Calculated properties

formula & case & functional & remark & log10 of the uptake rate on bare Si over that on Si3N4 (400 °C) & log10 of the uptake rate on bare Si over that on Si3N4 (500 °C) & log10 of the uptake rate on bare Si over that on Si3N4 (600 °C) \\
\hline
bare Si(100), with buckled dimers (p(2×2)) versus amorphous Si3N4 with 4.3 NH2 and 4.3 NH per nm² & initial uptake of SiH4 with no inhibitor, precursor at 10 Pa & transition-state theory on r2SCAN+rVV10 (no better than guessing on published processes) & this method missed its lab check on sticking probabilities; first steps on ideal surfaces, not a film's selectivity; one patch of a glass that a learned potential made; the slab has a lower form; this approach missed its lab check on selectivity; uptake on Si3N4 may be too low & 10.7 & 9.4 & 7.6 \\